Calculated properties

Within ωB97M-V//ωB97X-D3(BJ), the gas-phase dissociation ScCl2(NHMe)⁺ → ScCl2 + NHMe⁺ (rearranged) (remark: not checked against measurements; unsure, as CCSD(T) disagrees) is found to have a dissociation energy D_0 of 1.29 eV. Within HSE06-D3(BJ)//r2SCAN+rVV10, the reaction Hf* + 4 F* + HCOOH(g) → Hf vacancy + HfF3(HCOO)(g) + HF(g) at a top Hf atom (originally bonded to already come out onto the surface, 6.3 Å from its site, and has 6 F) on F-covered monoclinic HfO2(-111), 18.3 F atoms/nm² (in a rebuilt form of the surface, 1.31 nm² cell) (remark: r2SCAN+rVV10 missed its lab check on which materials etch; the surface has many rebuilt forms, and lower ones may exist; the surface is metastable, as it has a lower form) is found to have an overall ΔE per removed atom of 2.84 eV. An N atom (bonded to 2 C and Ta, and to Si of the surface; N-C 1.49 to 1.50 Å, N-Ta 2.18 Å, N-surface Si 2.00 Å) of intact adsorbed Ta(NMe2)5 on bare Si(100) in the p(2×2) buckled-dimer reconstruction (coverage 0.85 per nm²) was studied in PBEsol ΔSCF on r2SCAN+rVV10 geometries (remark: its lab check passed, but had no case like this; partly dissociated, with a bond stretched by over 18%; at best metastable, as a reacted form is lower), where its N 1s core-level binding energy (CLBE, from the surface's pre-adsorption vacuum level, aligned to one measured peak) equals 405.44 eV. An ordered monolayer of the carboxylic acid C7H6O2 (R-COOH → RCOO* + ½ H2, R = phenyl) on clean Cu(111) was studied in BEEF-vdW on rev-vdW-DF2 geometries (remark: this kind of calculation missed its lab check), where its surface coverage that minimizes the energy per molecule (out of 3.64, 4.55 and 5.21) equals 4.55 molecules/nm². A Si atom (bonded to N and 3 C) of intact adsorbed SiMe3(NMe2) on clean Co(0001) (coverage 1.19 per nm²) was studied in r2SCAN ΔSCF on r2SCAN+rVV10 geometries (remark: not checked against measurements; the hole is probably overscreened in this small cell), where its core-level Si 2p3/2 binding-energy shift (relative to Si bonded to N and 3 C in gaseous SiMe3(NMe2), after adding the adsorbate-free surface's work function) equals 0.20 eV and its final-state (screening) part of the Si 2p3/2 shift (relative to Si bonded to N and 3 C in gaseous SiMe3(NMe2), after adding the adsorbate-free surface's work function) equals -1.68 eV. the gas-phase dissociation W(OMe)⁻ → W + OCH3⁻ was studied in ωB97M-V//ωB97X-D3(BJ) (remark: not checked against measurements; includes a large, rough spin-orbit shift; a ground state's spin is unsure), where its dissociation energy D_0 equals 3.40 eV. CH3C(CH)O(a) → CH3CO(a) + CH(a) on the iridium (211) surface was studied in rev-vdW-DF2 (remark: this method missed its lab check), where its energy barrier for the surface reaction from the adsorbed initial state equals 1.00 eV. Within ωB97M-V//ωB97X-D3(BJ), gaseous GaCl2(dmp) (name: dichloro(3-dimethylaminopropyl)gallium) is found to have a change in cation energy upon geometry optimization from the neutral structure of -0.96 eV. Within r2SCAN meta-GGA, a Ga atom (bonded to 4 O; 3.86 Å from the defect) at an O vacancy holding two H (charge 0; as two H on metals; the missing O was bonded to 3 Ga; nearest metals Ga at 1.9 Å, Ga at 2.0 Å, Ga at 2.4 Å, Ga at 3.3 Å and Ga at 3.4 Å) in amorphous Ga-Zn oxide (Ga:Zn = 2:1) (remark: such values missed their lab check; a learned potential made the glass) is found to have a ⁷¹Ga quadrupolar coupling constant C_Q of -27.7 MHz and a quadrupole asymmetry parameter η of 0.20. An O atom (bonded to 4 In; 3.94 Å from the defect) at an O vacancy (charge +2; the missing O was bonded to 4 In; nearest metals In at 2.1 Å, In at 2.2 Å, In at 2.9 Å, In at 3.0 Å and In at 3.9 Å) in amorphous In2O3 was studied in r2SCAN meta-GGA (remark: such values missed their lab check; a learned potential made the glass), where its ¹⁷O quadrupole coupling constant (C_Q) equals -1.97 MHz and its quadrupole asymmetry parameter η equals 0.70. CNH* → CN* + H* on the Mo/Si-terminated (110) surface of tetragonal MoSi2 was studied in harmonic transition-state theory on rev-vdW-DF2 (remark: this method missed its lab check on barriers), where its lg(k_fwd/s⁻¹) at 200 °C equals 2.5, its lg(k_fwd/s⁻¹) at 300 °C equals 4.5, its lg(k_fwd/s⁻¹) at 400 °C equals 5.9 and its log10 kb (s⁻¹ per site, unit coverages) at 300 °C equals 5.1. Fe on Ga's site at the threading mixed (a+c) dislocation in gallium nitride GaN (space group P63mc) (Burgers vector 1/3⟨11-23⟩, line along [0001], glide plane (1-100), lowest core structure found, one defect per 10.4 Å of line) was studied in dielectric-dependent r2SCAN hybrid on r2SCAN geometries (remark: the same calculation in r2SCAN missed its lab check in Si; may not be converged with the cell's size), where its binding energy to the dislocation in charge state 0 (positive = attractive) equals 0.45 eV. Al adatom on freestanding monolayer 1T-ZrSe2 was studied in dielectric-dependent range-separated hybrid r2SCAN (remark: a further charge may be stable), where its thermodynamically stable charge state with the Fermi level at mid-gap equals 1 e, its highest stable charge state equals 2 e and its most negative stable charge state equals 0.00 e. Within r2SCAN+rVV10, SiMe3(OMe) adsorbed on α-cristobalite SiO2(101) with 2.4 OSiMe3 and 2.4 OH per nm² (coverage 0.61 per nm², intact) (remark: distant slab atoms move, so it may depend on the cell's size; one of several forms of this termination) is found to have a min. d(H···O), H-bond with surface O-H as the donor of 1.70 angstrom, a largest C-O bond length change upon adsorption of 0.015 angstrom and a largest Si-O bond length change upon adsorption of 0.014 angstrom. The reaction C4H9S* → C4H8 + SH* at a full inhibitor layer of butanethiol (bound by BuSH + OH* → C4H9S* + H2O; 4.1 per nm²) on amorphous MoO3 with 4.1 OH per nm² (a model of molybdenum's native oxide) (1.46 nm² cell) was studied in transition-state theory on optB88-vdW//r2SCAN+rVV10 (remark: r2SCAN+rVV10 missed its lab check on layers' densities and losses; may be too low, as electrons probably enter the slab's coarsely sampled conduction band; one patch of a glass that a learned potential made), where its Arrhenius activation energy for product desorption into the gas phase at 250 °C equals 0.74 eV and its log10 of the rate coefficient for desorption of the gaseous product in s⁻¹ at 250 °C equals 9.1. Within CCSD(T)//ωB97X-D3(BJ), the gas-phase dissociative electron attachment e⁻ + GeF2(OH)2 → GeF2(OH)⁻ + OH (remark: not checked against measurements) is found to have a thermochemical threshold Eth(0 K) of 1.25 eV. the cleavage of the Ge–H bond in the germanium cluster model GeH(GeH3)(OH)–H by HF in aqueous solution (3 further explicit waters, etchant at 1 mol/L, direct path with no adduct) was studied in B3LYP-D4/C-PCM (remark: this method missed its lab check; ωB97M-V's barriers for Ge and SiGe are far above those from measured etch rates), where its Gibbs free energy increase at 25 °C between the two points that define the ωB97M-V barrier equals 122.5 kJ mol⁻¹. a free pair of neutral scandium and rhodium atoms (lowest electronic state found, head-on collision, by centre-of-mass energy) was studied in scalar-relativistic r2SCAN (remark: not checked against measurements), where its apsis of the collision at 1000 eV equals 0.587 angstrom and its apsis of the collision at 3000 eV equals 0.4024 angstrom. Within DFT (PBEsol), the band of the P-P stretch of PH2 bonded to P (mixed with the motion of the slab's own bonds; one mode per cell) at the reacting site after the step PH3(g) + H* → PH2* + H2(g) (at a surface P atom; with one H on each dimer) on H-covered In0.5Ga0.5P(001)-2×2 (1.3 nm² cell) (remark: the product may have lower forms) is found to have a harmonic frequency of 459 1/cm. Within r2SCAN+rVV10, a silicon dangling bond back-bonded to one silicon and two germanium atoms near the interface of HfO2/SiO2 on Si0.75Ge0.25(001) biaxially strained to match silicon (0.6 Å into the Si0.75Ge0.25 from interface 4, the lower (001) face of Si0.75Ge0.25 against SiO2, total charge 0, reaction: Si• + HCl → Si-Cl + H) (remark: one path at one site in one model; a route with other bond changes is lower; the released atom ends up bonded, not free; not checked against measurements) is found to have a forward activation energy of 0.38 eV and an ETS − EFS of 0.82 eV. An In atom (bonded to 6 O; 2.69 Å from the defect) at interstitial H (charge -1; as a hydroxyl; nearest metals In at 2.5 Å, In at 2.7 Å, Zn at 2.8 Å, Zn at 2.8 Å and In at 2.9 Å) in a-In–Ga–Zn–O with cation ratio In:Ga:Zn = 2:1:1 was studied in HSE06 on r2SCAN geometries (remark: such values missed their lab check, which had only other elements; a learned potential made the glass; the structure isn't a minimum in HSE06; metals trap two of the electrons, and in HSE06 such forms are almost never as stable as charge +1; includes a lasting rearrangement of the glass), where its C_Q(¹¹⁵In) equals 162 MHz. Within detailed balance with unit sticking on rev-vdW-DF2, AlHBr2 adsorbed on the Al/Sc termination of Al3Sc(111) (remark: this method missed its lab check on binding energies; some starts fell apart, so it may be short-lived) is found to have a log10(k_des/s⁻¹) at 200 °C of -3.3, a log10(k_des/s⁻¹) at 300 °C of 0.1 and a log10(k_des/s⁻¹) at 400 °C of 2.5. Within B3LYP-D4/C-PCM, the first intermediate in the aqueous cleavage of the Si-N bond of Si(NHSiH3)2(OH)-NHSiH3 (a cluster model of silicon nitride) by NH2OH (by its O) (3 further explicit waters, etchant at 1 mol/L, associative path; at this point: adduct) is found to have a Si–N(leaving group) distance of 1.752 angstrom. Within r2SCAN-D4/SMD//B3LYP-D4 with 12 explicit outer waters, the substitution of F⁻ for H2O in [MnF2(H2O)4]⁺ to form [MnF3(H2O)3] in aqueous solution (remark: the same calculation in ωB97M-V/SMD missed its lab check; the method's mean absolute error on like measurements is 1.9 log units) is found to have a decadic logarithm of the complexation constant at 25 °C of 1.7. Within rev-vdW-DF2//r2SCAN+rVV10, the reaction Mo(PhEt)2 → C16H19Mo* + H* (by C-H scission; Mo(PhEt)2 = bis(ethylbenzene)molybdenum) at a full inhibitor layer of butylphosphonic acid (bound by BuPO3H2 → PC4H10O3* + ½ H2; 5.4 per nm²), less one molecule per cell, on clean W(110) (1.48 nm² cell) (remark: not checked against measurements; the reference layer relaxed to a lower form) is found to have a ΔE, separated reactants → adsorbed products of 1.71 eV. Within LAK on r2SCAN geometries, an O atom (bonded to 2 In and 1 Ga at 1.85 to 2.14 Å) in amorphous ternary oxide containing indium and gallium in a mole ratio of 1 to 2 (defect-free, quenched sample 1) (remark: such values missed their lab check; a learned potential made the glass) is found to have a ¹⁷O quadrupole coupling constant (C_Q) of 3.89 MHz. An O atom (bonded to 2 In and 1 Ga; to 2 In, 1 Ga and 1 Zn without the defect; 2.77 Å from the defect) at an O vacancy holding one H (charge -1; as H on metal; the missing O was bonded to 1 In, 1 Ga and 2 Zn; nearest metals Ga at 1.7 Å, Zn at 2.1 Å, In at 2.5 Å, Zn at 2.9 Å and Zn at 3.5 Å) in a-In–Ga–Zn–O with cation ratio In:Ga:Zn = 4:2:3 was studied in r2SCAN meta-GGA (remark: such values missed their lab check; a learned potential made the glass; it may ionize in a larger cell; metals trap two of the electrons, and in HSE06 such forms are almost never as stable as charge +1), where its ¹⁷O quadrupole coupling constant (C_Q) equals 5.42 MHz and its quadrupole asymmetry parameter η equals 0.45. Within B3LYP-D4/C-PCM with no outer waters, [ZrCl(OH)(H2O)6]²⁺(aq) (dodecahedral, singlet) is found to have a highest normal-mode frequency (harmonic) of 3817 1/cm. Within DFT-LDA, antipolar orthorhombic (Pbca) Hf0.5Zr0.5O2 with Ce on 12.5% of the cation sites (stress-free, one quasi-random Hf14Zr14Ce4O64 cell) is found to have a shortest axis of the pseudocubic unit cell of 5.029 angstrom, an intermediate edge length of the pseudocubic cell of 5.072 angstrom and a longest pseudocubic lattice constant of 5.226 angstrom. the gas-phase dissociative ionization e⁻ + GaMeI → GaI⁺ + CH3 + 2 e⁻ was studied in B2GP-PLYP-D3(BJ)//ωB97X-D3(BJ) (remark: not checked against measurements), where its thermochemical threshold Eth(0 K) equals 9.92 eV. an unsupported (101) nanosheet comprising 8 cationic layers of orthorhombic Pca21-ZrO2 (polar axis c, with 2 H2O taken up on each face per 37 Å² cell) was studied in r2SCAN on r2SCAN+rVV10 geometries (remark: the same calculation in r2SCAN+rVV10 missed its lab check; includes the effect of the field from its faces' net charge; it may have no barrier to the lower form; only metastable), where its [E(slab + n H2O) − E(bare slab) − n E(H2O)]/n equals -1.687 eV. Within r2SCAN meta-GGA, vacancy-compensated Zn-doped Pca2₁ Hf0.5Zr0.5O2, Zn on 3.12% of cation sites and vacancies on 1.56% of O sites (stress-free, one quasi-random Zr16Hf15ZnO63 cell) is found to have an orientationally averaged static dielectric constant, clamped cell of 23.7, a static dielectric constant for E ∥ a (long axis), clamped cell of 20.3, a low-frequency dielectric constant along [010], clamped cell of 25.3 and a clamped static relative permittivity along the polar axis c of 25.5.